Simulation summary

crystal	case	theory	remark	result
amorphous InGaZnO4 of low density (5.24 g/cm³)	24 Ga atoms, defect-free, quenched sample 8	r²SCAN	not checked against measurements; a learned potential made the glass	site-to-site standard deviation of the initial-state gallium 1s core-level shift 0.20 eV; lowest Ga 1s binding energy relative to the mean over Ga atoms (initial state) -0.39 eV; initial-state EB,max − ⟨EB⟩ for the Ga 1s level of these atoms 0.31 eV
amorphous SiO2 with 4.1 OH per nm²	band of the twist of CH2 bonded to two C (one mode per cell) at the reacting site after the step O-H* + Si(nPr)Cl3 → O-Si(nPr)Cl2* + HCl, 1.5 nm² cell	rev-vdW-DF2	not checked against measurements; one small patch, and a learned potential made the glass; the product may have lower forms	IR band intensity per simulation cell (electric field along the surface normal) 0.1 km/mol
bare Ru(0001)	ordered monolayer of the alkyne C6H10 (R-C≡CH → RCC* + ½ H2, R = butyl), 5.29 molecules per nm², 1 per cell	r2SCAN+rVV10 on rev-vdW-DF2 geometries	this kind of calculation missed its lab check; such changes were mostly too negative	change in work function after coating (Δφ) -1.53 eV